DFT results

Task: estimate the HSE06 result for a C vacancy near the interface of SiO2 on 4H-SiC(11-20) (4H-SiC region, 2.2 Å from interface no. 2, 4 Si in the site's first coordination shell) (remark: one site in one model; the defect moves or rebonds away from this site; this method missed its lab check).
Answer: isotropic C-13 hyperfine coupling of the atom with the most spin (charge state +1) 69.2 MHz